- LaYAl2O6 [Imm2, No. 44]: GGA-PBEsol electron effective mass 0.78 mₑ
- ordered Sr0.75Ca0.25S [P4/mmm, No. 123]: mBEEF volume 27 A^3/atom
- Ca2FeNi3P4 [P-4m2]: GGA-PBEsol (remark: not the ground state) E_f -0.9 eV/atom
- α-O [C2/m], started as C2/m: LDA theoretical bandgap energy 1.4 eV